DFT results

We ran r2SCAN with spin–orbit coupling on holes in MgZnSe2 in P3m1 and found that its thermopower at 600 K for a doping level of 1e+18 cm⁻³ is 636 μV K⁻¹, its thermopower at 600 K for a doping level of 1e+19 cm⁻³ is 439 μV K⁻¹, its thermopower at 600 K for a doping level of 1e+20 cm⁻³ is 250 μV K⁻¹ and its thermopower at 600 K for a doping level of 1e+21 cm⁻³ is 97 μV K⁻¹.
When Tb2O7Se2 in P4_2/ncm, No. 138 (T = 600 K) is calculated with DFT (r2SCAN), the phonon thermal conductivity (κph) is 1.7 W m⁻¹ K⁻¹, the isotope-pure lattice thermal conductivity (LTC) is 1.7 W m⁻¹ K⁻¹, the κph with boundary scattering for 100 nm grains is 1.5 W m⁻¹ K⁻¹, the lattice thermal diffusivity is 0.59 mm²/s, the CV/V is 2.88 MJ/(m³ K) and the heat-capacity-weighted anharmonic linewidth (% of frequency) is 3.9.
We ran r2SCAN+U and HSE06 on FeCuF6 in R-3, No. 148 and found that its static dielectric constant κ is 7.7.
We ran DFT (r2SCAN) on SnHgCu2TeS3 in Cm, No. 8 and found that its V/N is 23.4 Å³ per atom.